## rock-salt magnesium oxide, Hᵢ-B_Mg, charge +2, atom: Mg with 6 O at 1.99 to 2.18 Å and 1 B at 2.42 Å, 2.4 Å from the defect
r2SCAN ΔSCF results
remark: such values missed their lab check, which had only other elements; the frozen core may make Mg's shifts 10 to 20% too large
core-level Mg 2p binding-energy shift (relative to the perfect crystal): 1.07 eV
initial-state part of the Mg 2p shift (relative to the perfect crystal): 1.08 eV
final-state (screening) part of the Mg 2p shift (relative to the perfect crystal): -0.01 eV

## monoclinic zirconia in P2₁/c, Mg_Zr-C_O, charge +2, on the O site with 3 Zr at 2.05 to 2.16 Å, atom: Mg with 6 O at 1.96 to 2.45 Å and 1 C at 2.35 Å, part of the defect
r2SCAN ΔSCF results
remark: such values missed their lab check, which had only other elements; the frozen core may make Mg's shifts 10 to 20% too large
core-level Mg 2p binding-energy shift (relative to Mg on Zr's site at charge -2): 0.94 eV
initial-state part of the Mg 2p shift (relative to Mg on Zr's site at charge -2): 1.04 eV
final-state (screening) part of the Mg 2p shift (relative to Mg on Zr's site at charge -2): -0.10 eV

## IGZO in P2/m, Si_Ga-Mg_Zn, Ga and Zn ordered in rows, charge +1, atom: Mg with 5 O at 1.96 to 2.19 Å, part of the defect
HSE06 ΔSCF on r2SCAN geometries results
remark: such values missed their lab check, which had only other elements; the frozen core may make Mg's shifts 10 to 20% too large
core-level Mg 2p binding-energy shift (relative to Mg on Zn's site at charge 0): 0.54 eV

## β-Si3N4 in P63/m, Mg on Si's site next to interstitial H, charge -1, atom: Mg with 4 N at 1.91 to 2.03 Å, part of the defect
HSE06 ΔSCF on r2SCAN geometries results
remark: such values missed their lab check, which had only other elements; the frozen core may make Mg's shifts 10 to 20% too large
core-level Mg 2p binding-energy shift (relative to Mg on Si's site at charge -2): 0.94 eV

## beta-Ga2O3 in C2/m, Mg on Ga's site next to interstitial Ga, charge +2, on the Ga site with 4 O at 1.84 to 1.87 Å and the Ga site with 6 O at 1.94 to 2.07 Å, atom: Mg with 6 O at 1.85 to 2.46 Å and 1 Ga at 2.55 Å, part of the defect
HSE06 ΔSCF on r2SCAN geometries results
remark: such values missed their lab check, which had only other elements; the frozen core may make Mg's shifts 10 to 20% too large
core-level Mg 2p binding-energy shift (relative to Mg on Ga's site at charge -1): 1.94 eV

## bixbyite indium oxide, Si_In-Mg_In, charge 0, on the In site with 6 O at 2.13 to 2.23 Å, atom: Mg with 5 O at 2.05 to 2.17 Å, part of the defect
r2SCAN ΔSCF results
remark: such values missed their lab check, which had only other elements; the frozen core may make Mg's shifts 10 to 20% too large
core-level Mg 2p binding-energy shift (relative to Mg on In's site at charge -1): 0.66 eV
initial-state part of the Mg 2p shift (relative to Mg on In's site at charge -1): 0.65 eV
final-state (screening) part of the Mg 2p shift (relative to Mg on In's site at charge -1): 0.01 eV

## wurtzite aluminum nitride, V_N-Mg_Al, charge 0, atom: Mg with 3 N at 2.01 to 2.03 Å, part of the defect
HSE06 ΔSCF on r2SCAN geometries results
remark: such values missed their lab check, which had only other elements; the frozen core may make Mg's shifts 10 to 20% too large
core-level Mg 2p binding-energy shift (relative to Mg on Al's site at charge -1): 1.03 eV

## anatase TiO2 in I41/amd, Mg on Ti's site, charge 0, atom: Mg with 6 O at 1.94 to 2.51 Å, part of the defect
PBEsol ΔSCF on r2SCAN geometries results
remark: such values missed their lab check, which had only other elements; metastable, as the same atoms form a lower defect; the frozen core may make Mg's shifts 10 to 20% too large
core-level Mg 2p binding-energy shift (relative to Mg on Ti's site at charge -2): 0.48 eV

## sapphire (alumina), Mg_Al-C_Al, charge 0, atom: Mg with 6 O at 1.93 to 2.09 Å, part of the defect
PBEsol ΔSCF on r2SCAN geometries results
remark: such values missed their lab check, which had only other elements; the frozen core may make Mg's shifts 10 to 20% too large
core-level Mg 2p binding-energy shift (relative to Mg on Al's site at charge -1): 0.81 eV

## wurtzite ZnO in P63mc, Mg on Zn's site next to Na on Zn's site, charge -1, atom: Mg with 4 O at 1.91 to 1.97 Å, part of the defect
PBEsol ΔSCF on r2SCAN geometries results
remark: such values missed their lab check, which had only other elements; the frozen core may make Mg's shifts 10 to 20% too large
core-level Mg 2p binding-energy shift (relative to Mg on Zn's site at charge 0): -0.54 eV

## quartz (silica) in P3₂21, Mg_Si-Ge_Si, charge -2, atom: Mg with 4 O at 1.88 to 1.92 Å, part of the defect
r2SCAN ΔSCF results
remark: such values missed their lab check, which had only other elements; the frozen core may make Mg's shifts 10 to 20% too large
core-level Mg 2p binding-energy shift (relative to Mg on Si's site at charge -2): 0.11 eV
initial-state part of the Mg 2p shift (relative to Mg on Si's site at charge -2): 0.16 eV
final-state (screening) part of the Mg 2p shift (relative to Mg on Si's site at charge -2): -0.05 eV

## monoclinic hafnium oxide, V_O-Mg_Hf, charge -2, on the O site with 4 Hf at 2.14 to 2.25 Å, atom: Mg with 6 O at 2.02 to 2.44 Å, part of the defect
HSE06 ΔSCF on r2SCAN geometries results
remark: such values missed their lab check, which had only other elements; the frozen core may make Mg's shifts 10 to 20% too large
core-level Mg 2p binding-energy shift (relative to Mg on Hf's site at charge -2): -0.21 eV